compound & space group & system & functional & remark & result & experimental value \\
\hline
Li$_3$Mg$_2$ & - & film, in (110) orientation,, film thickness ~9 Å & PBE & - & electronic density of states near the Fermi level (within about 0.2 eV) 0.553 states/eV per atom & - \\
2H-tin disulfide & - & 2D slab, 5 ML & PBE+D3(BJ) & - & electron affinity 5.21 eV & SnS2 (P-3m1): electron affinity = 4.16 eV (single crystal, 300 K, slight surface contamination, possible band bending, XPS and IPES) \\
ordered NbAs$_{0.5}$P$_{0.5}$(010) slab & Pc, no. 7 & d$_{slab}$ = 14.5 Å & PET-OMat-S+D3(BJ) (machine-learned potential) & - & surface energy 2.54 J/m2 & - \\
TaSiC2 & P63mc & (11-20) surface, 4.8 Å film & PBE & doubtful: it includes the strain energy of another functional's geometry & surface energy 1.94 J/m2 & - \\
CrB-type zirconium monosilicide(010) slab & - & d$_{slab}$ = 10.0 Å & PBEsol & doubtful: it includes the strain energy of another functional's geometry & surface energy 2.20 J/m2 & - \\
LiAgCl$_2$(110) slab & P4/mmm, no. 123 & d$_{slab}$ = 10.7 Å & HSE06@PBE & - & theoretical direct band gap 4.356 eV & - \\
In$_2$GaAl$_2$Sb$_5$ & Cm, no. 8 & - & LDA & - & theoretical energy gap between occupied and unoccupied states 0.138 eV & - \\
Pb$_6$S$_3$SeTe$_2$(110) slab & P2/m, no. 10 & d$_{slab}$ = 7.6 Å & PBE & - & ionisation energy 4.89 eV & - \\
tapiolite iron(II) tantalate(100) slab & - & d$_{slab}$ = 9.6 Å & AM05 & - & maximum atom-resolved spin moment 3.634 Bohr magnetons & - \\
Sr$_3$LaSi$_8$ & R32, no. 155 & As dopant on a Si site (As$_\text{Si}$) (site 1 of 2), 1 of 16 replaced & optB88-vdW & doubtful: it includes the strain energy of another functional's geometry & ΔE$_{sub}$ -0.26 eV & - \\
CdI2-type hafnium disulfide & - & 2D slab, 3 ML & optB86b-vdW & - & electron affinity 5.37 eV & - \\
TiTaS2 & Imm2 & (100) surface, 4.9 Å film & PBE & - & surface energy 1.24 J/m2 & - \\